First-principles data

Formula  Symmetry  System  Theory  Remark  Result  experimental value
BaZn(PO4)F(100)  No. 33  -  r2SCAN  -  semilocal EA 0.41 eV; ionization potential (semilocal DFT) 5.22 eV  -
Eu2CBi  No. 9  -  r2SCAN+rVV10  -  shear elastic modulus 23 GPa; elastic modulus 57 GPa  -
Bi2Te3  No. 12  -  r2SCAN+D4  -  density 7.41 g/cm³; energy above the convex hull of competing phases 24 meV per atom  Bi2Te3 (trigonal, R-3m): density = 7.86 g/cm³
Ag8CrV7F48  No. 12  -  r2SCAN  the magnetic order is undecided  magnetic moment 0.02 Bohr magnetons per atom  -
Sn7Ge15IrO44(AsO4)  No. 1  spin polarisation off  r2SCANh  -  formation energy from the elements -1.69 eV per atom  -
Ru3PtAl4(001)  No. 47  -  r2SCAN  -  surface energy σ 2.27 J/m²  -
Cu6NbO8(112)  No. 97  -  r2SCAN  -  surface energy σ 0.47 J/m²  -
Sc3Mn18Sn19  No. 191  -  r2SCAN  -  shear elastic modulus 33 GPa; elastic modulus 82 GPa  -
Li2CaMo6Se8  No. 1  -  HSE06  -  calculated minimum direct band gap 1.96 eV; calculated band gap with SOC 1.87 eV  -
Cs2AgVTeS3  No. 9  -  r2SCAN+rVV10  -  density 4.19 g/cm³; energy above the convex hull of competing phases 48 meV per atom; cohesion energy 3.73 eV per atom  -
Ta2Se  No. 129  -  r2SCAN+D4  -  sliding barrier ΔE_slide 5.92 meV/Å^2; interlayer sliding barrier (at the harder gap if there are two) 5.92 meV/Å^2  -
Sc9Sb3N8  No. 164  -  r2SCAN  -  formation energy from the elements -1.78 eV per atom  -